First-principles data

A neutral missing cesium atom (v_Cs) in Cs1 Lu1 Te2 in #166 (28-atom cell, from the pure elements) was studied in r²SCAN (remark: doubtful), where its formation energy equals 2.56 eV.

The (100) facet of Mo1 Sc2 Si2 in #127 (6.7 Å film) was studied in r2SCAN+SOC, where its work function Φ equals 3.69 eV.

Li2ScInTe4 in Fdd2 was studied in LDA (remark: doubtful: it includes the strain energy of another functional's geometry), where its alloy formation enthalpy from the Pnnm parent compounds LiScTe2 and LiInTe2 equals 12.65 meV/atom.

Within LDA, the (111) facet of Mg6 N1 Si2 in #225 (9.8 Å film) is found to have an electron affinity of 3.84 eV.

Within PBEsol, a neutral Al-on-Sn antisite in Sc6AlSn in P4/mmm (32-atom cell) is found to have a density of states N(E) averaged over approximately EF ± 0.4 eV of 1.373 states/eV per atom.

Within r²SCAN, an oxygen-on-sulfur substitution (O_S) (5-fold site) in S4 Sc3 in #2 (1 in 16) is found to have a density of states N(E) averaged over approximately EF ± 0.4 eV of 0.303 states/eV per atom.

A neutral missing indium atom (v_In) in Ca5 In1 Si2 in #69 (32-atom cell) was studied in PBEsol, where its density of states N(E) averaged over approximately EF ± 0.4 eV equals 0.576 states/eV per atom.

Co3 Ni2 Si10 in #139 was studied in LDA, where its density of states N(E) averaged over approximately EF ± 0.4 eV equals 0.214 states/eV per atom.

Within rev-vdW-DF2, a sheet of VS2 in Cmce (1 layer) is found to have a density of states N(E) averaged over approximately EF ± 0.2 eV of 0.500 states/eV per atom, a spin polarisation near the Fermi level of -25.03 % and a maximum site-projected spin moment of 0.794 Bohr magnetons.

Neutral interstitial antimony (Sb_i) in Ba1 Mg2 Sb2 in #15 (40-atom cell, from the pure elements) was studied in HSE06 (remark: doubtful: it includes the strain energy of another functional's geometry), where its formation energy equals 1.53 eV.

A titanium-on-hafnium substitution (Ti_Hf) (site 1 of 2) in As1 C2 Hf4 Te1 in #187 (1 in 16) was studied in PET-OMat-S (machine-learned potential), where its substitution energy E_sub equals 0.30 eV.

Within PBEsol, Al1 Co2 Ge1 in #123 is found to have a density of states N(E) averaged over approximately EF ± 0.4 eV of 0.566 states/eV per atom.

Sb substituting for Ge (site 2 of 3) in Ge5Te6 in C2/m (1 in 15) was studied in r²SCAN (remark: doubtful: it includes the strain energy of another functional's geometry), where its substitution energy E_sub equals -0.24 eV.

Ni1 Ru4 in #71 was studied in LDA (remark: doubtful: it includes the strain energy of another functional's geometry), where its formation enthalpy equals 0.13 eV atom⁻¹.

Within vdW-DF2, Mn substituting for Fe in Ruddlesden-Popper Sr3Fe2O6 in I4/mmm (1 in 8) (remark: not the ground state) is found to have a density of states N(E) averaged over approximately EF ± 0.4 eV of 0.480 states/eV per atom, a spin polarisation near the Fermi level of -56.28 %, a cell spin magnetic moment of 32.96 Bohr magnetons and a maximum site-projected spin moment of 3.441 Bohr magnetons.

Within EV93, the (001) facet of Ag6 Au2 Mn1 in #12 (6.0 Å film) is found to have a work function Φ of 3.76 eV.